Computed values

gaseous Sb(NMe2), name: (dimethylamido)antimony by binary-encounter-Bethe (BEB) theory on G0W0 levels//ωB97X-D3(BJ) (remark: not checked against measurements; a ground state's spin is unsure) → total electron-impact ionization cross section at 50 eV 13.6 Å², total electron-impact ionization cross section at 70 eV 13.8 Å², total electron-impact ionization cross section at 100 eV 13.0 Å², total electron-impact ionization cross section at 200 eV 9.86 Å², total electron-impact ionization cross section at 500 eV 5.60 Å², total electron-impact ionization cross section at 1000 eV 3.35 Å²
gaseous RuCp(SiH3)(CO), name: carbonyl(cyclopentadienyl)(silyl)ruthenium by binary-encounter-Bethe (BEB) theory on G0W0 levels//ωB97X-D3(BJ) (remark: not checked against measurements) → total electron-impact ionization cross section at 50 eV 25.2 Å², total electron-impact ionization cross section at 70 eV 26.4 Å², total electron-impact ionization cross section at 100 eV 25.5 Å², total electron-impact ionization cross section at 200 eV 20.2 Å², total electron-impact ionization cross section at 500 eV 11.9 Å², total electron-impact ionization cross section at 1000 eV 7.18 Å²
gaseous Ir(CO)(PH3), name: carbonyl(phosphine)iridium by binary-encounter-Bethe (BEB) theory on G0W0 levels//ωB97X-D3(BJ) (remark: not checked against measurements) → total electron-impact ionization cross section at 50 eV 15.9 Å², total electron-impact ionization cross section at 70 eV 16.4 Å², total electron-impact ionization cross section at 100 eV 15.7 Å², total electron-impact ionization cross section at 200 eV 12.3 Å², total electron-impact ionization cross section at 500 eV 7.20 Å², total electron-impact ionization cross section at 1000 eV 4.36 Å²
gaseous ZrHF2, name: difluorohydridozirconium by binary-encounter-Bethe (BEB) theory on G0W0 levels//ωB97X-D3(BJ) (remark: not checked against measurements) → total electron-impact ionization cross section at 50 eV 6.70 Å², total electron-impact ionization cross section at 70 eV 7.32 Å², total electron-impact ionization cross section at 100 eV 7.41 Å², total electron-impact ionization cross section at 200 eV 6.31 Å², total electron-impact ionization cross section at 500 eV 3.96 Å², total electron-impact ionization cross section at 1000 eV 2.47 Å²
gaseous SnEt3, name: triethyltin by binary-encounter-Bethe (BEB) theory on G0W0 levels//ωB97X-D3(BJ) (remark: not checked against measurements) → total electron-impact ionization cross section at 50 eV 22.9 Å², total electron-impact ionization cross section at 70 eV 23.5 Å², total electron-impact ionization cross section at 100 eV 22.3 Å², total electron-impact ionization cross section at 200 eV 17.1 Å², total electron-impact ionization cross section at 500 eV 9.74 Å², total electron-impact ionization cross section at 1000 eV 5.83 Å²
gaseous VH(NHMe)3, name: hydridotris(methylamido)vanadium by binary-encounter-Bethe (BEB) theory on G0W0 levels//ωB97X-D3(BJ) (remark: not checked against measurements) → total electron-impact ionization cross section at 50 eV 21.2 Å², total electron-impact ionization cross section at 70 eV 22.5 Å², total electron-impact ionization cross section at 100 eV 22.0 Å², total electron-impact ionization cross section at 200 eV 17.6 Å², total electron-impact ionization cross section at 500 eV 10.4 Å², total electron-impact ionization cross section at 1000 eV 6.35 Å²
gaseous TaO(OH), name: hydroxooxotantalum by binary-encounter-Bethe (BEB) theory on G0W0 levels//ωB97X-D3(BJ) (remark: not checked against measurements; spin-contaminated) → total electron-impact ionization cross section at 50 eV 8.54 Å², total electron-impact ionization cross section at 70 eV 8.98 Å², total electron-impact ionization cross section at 100 eV 8.79 Å², total electron-impact ionization cross section at 200 eV 7.15 Å², total electron-impact ionization cross section at 500 eV 4.32 Å², total electron-impact ionization cross section at 1000 eV 2.65 Å²
gaseous BiPh2, name: diphenylbismuth by binary-encounter-Bethe (BEB) theory on G0W0 levels//ωB97X-D3(BJ) (remark: not checked against measurements) → total electron-impact ionization cross section at 50 eV 32.9 Å², total electron-impact ionization cross section at 70 eV 33.9 Å², total electron-impact ionization cross section at 100 eV 32.3 Å², total electron-impact ionization cross section at 200 eV 24.9 Å², total electron-impact ionization cross section at 500 eV 14.3 Å², total electron-impact ionization cross section at 1000 eV 8.60 Å²
gaseous Rh(Me-amd)(CO), name: carbonyl(N,N'-dimethylacetamidinato)rhodium by binary-encounter-Bethe (BEB) theory on G0W0 levels//ωB97X-D3(BJ) (remark: not checked against measurements) → total electron-impact ionization cross section at 50 eV 25.2 Å², total electron-impact ionization cross section at 70 eV 26.7 Å², total electron-impact ionization cross section at 100 eV 26.2 Å², total electron-impact ionization cross section at 200 eV 21.1 Å², total electron-impact ionization cross section at 500 eV 12.6 Å², total electron-impact ionization cross section at 1000 eV 7.69 Å²